Crystal, Space group, System, Theory, Remark, Result
PtAl₂, Fm3̄m, "fluorite-type structure, in biaxial tension in (111), equal strains in the plane, free along its normal", RPBE, past the first instability in r2SCAN, in-plane Cauchy stress (σ1 + σ2)/2 under 20% biaxial strain 19.8 GPa; in-plane Cauchy stress (σ1 + σ2)/2 under 22% biaxial strain 14.4 GPa
LiTaO₃, R3c, "LiNbO3-type structure, in biaxial tension in (11-20), equal strains in the plane, free along its normal", RPBE, the structure may change to another form before the highest stress; past the first instability in r2SCAN, in-plane Cauchy stress (σ1 + σ2)/2 under 14% biaxial strain 11.0 GPa
SiC, F4̄3m, "in biaxial tension in (111), equal strains in the plane, free along its normal", r²SCAN, -, in-plane Cauchy stress (σ1 + σ2)/2 under 12% biaxial strain 42.7 GPa; in-plane Cauchy stress (σ1 + σ2)/2 under 14% biaxial strain 45.1 GPa; in-plane Cauchy stress (σ1 + σ2)/2 under 16% biaxial strain 46.7 GPa; in-plane Cauchy stress (σ1 + σ2)/2 under 18% biaxial strain 47.6 GPa; in-plane Cauchy stress (σ1 + σ2)/2 under 20% biaxial strain 47.8 GPa; in-plane Cauchy stress (σ1 + σ2)/2 under 22% biaxial strain 47.6 GPa